Calculated properties

| crystal | symmetry | case | functional | remark | result |
|---|---|---|---|---|---|
| CuAuSn6 | R-3 | - | DFT-HSE06 | - | ΔEf 0.07 eV per atom |
| Br₄Cl₂IrRb₂ | #139 | - | DFT-PBEsol | - | V/N 29.1 Å³ per atom |
| Ba₂Cu₄GaZn₃ | #115 | - | DFT (LDA) | - | near-Fermi-level density of states (DOS, window half-width ≈ 0.2 eV) 0.469 states/eV per atom |
| Nb4V4Ru4Al3Ga | P-43m | - | DFT-HSE06 | - | highest spin moment of any atom 2.455 Bohr magnetons |
| Cr₃Fe | #63 | -1.6% biaxial strain in the (001) plane | MVS | doubtful | spin polarization ratio near the Fermi energy 30.87 %; highest spin moment of any atom 2.818 Bohr magnetons |
| Ag₅F₈In | #12 | - | DFT-PBEsol | - | V/N 15.5 Å³ per atom |
| F₂Pd | #205 | - | DFT-HSE06 | - | near-Fermi-level density of states (DOS, window half-width ≈ 0.4 eV) 0.538 states/eV per atom |
| C5H5N3Te | P-1 | - | HSE06+D3 | - | calculated energy gap 2.00 eV |
| InMnRh₂ | #123 | +2% biaxial strain in the (001) plane | DFT-PBEsol | - | V/N 15.0 Å³ per atom |
| CuAl2-type CuIn₂ | - | - | DFT-r2SCAN | - | V/N 19.6 Å³ per atom |
| ordered HfS₀.₆Se₁.₂Te₀.₂ | #156 | - | r²SCAN+rVV10 | - | V/N 24.8 Å³ per atom |
| ordered Sn₀.₅Si₀.₅S₀.₅Se₁.₅ | #11 | - | PET-OMAD-S+D3(BJ) (machine-learned potential) | doubtful: it relaxed to a cell whose proportions differ from the given one's by over 8% | V/N 21.0 Å³ per atom |
| CoNiSi₂V₂ | #115 | +0.5% biaxial strain in the (001) plane | DFT-PBEsol | - | a-axis length 3.836 Å; unit-cell edge length c 5.377 Å; mass density 5.785 g/cc; average nearest-neighbor distance 2.325 Å; minimum first-shell coordination distance d_min of Co 2.316 Å; distance from Co to its farthest first-shell neighbor 2.350 Å |
| As₂O₆PdSr | #160 | - | MACE-MPA-0 (machine-learned potential) | - | V/N 17.3 Å³ per atom |
| CrMo₂N | #194 | - | SevenNet-0 (machine-learned potential) | - | V/N 12.2 Å³ per atom |
| BRu₆ScTi | #129 | - | DFT-r2SCAN | - | near-Fermi-level density of states (DOS, window half-width ≈ 0.4 eV) 1.114 states/eV per atom; ΔE relative to the F4̄3m configuration -17.82 meV atom⁻¹ |
| Br₅IMg₂Mn | #8 | spins ferromagnetic | DFT (LDA) | - | highest spin moment of any atom 4.249 Bohr magnetons |
| CuPd₂Sn₃ | #167 | - | SevenNet-l3i5 (machine-learned potential) | - | ΔEf -0.35 eV per atom |
| Fe₆GaTl | #123 | - | DFT-PBEsol | - | magnetic moment 1.75 Bohr magnetons per atom |
| In₄NSb₃ | #160 | at 3 GPa | DFT-PBEsol | - | V/N 27.8 Å³ per atom |
| Cd2SiGeO6 | R-3 | R-3 order with 100% unlike pairs | DFT (LDA) | doubtful: it includes the strain energy of another functional's geometry | ΔEf -2.16 eV per atom |
| SiSSe | Ima2 | - | PBEsol+D3 | - | calculated energy gap 1.85 eV |
| Cd₂PbS₃ | #139 | - | DFT-PBEsol | - | ΔEf -0.50 eV per atom |
| FeSn₃Sr | #107 | - | PET-OMat-S (machine-learned potential) | - | bulk elastic modulus 54 GPa |